Computed values

With HSE06@PBE, we obtain for Al₂B₃N₃P₂ (Cm) (under 5 GPa) a calculated VBM–CBM gap of 1.55 eV.
Calculations on Co₃Cu₄Pt intermetallic (P3m1) (ε_biax = +2.4% in the (0001) plane) with PBEsol yield an ε⊥ (normal to the (0001) plane) of -1.725 %.